Simulation summary

| compound | space group | system | method | DOS within ~0.4 eV of E_F [states/eV per atom] |
|---|---|---|---|---|
| CaPt3PdB (calcium platinum palladium boride) | P6/mmm, #191 | Au_{Pd} center, 1/6 substitution | r²SCAN | 0.391 |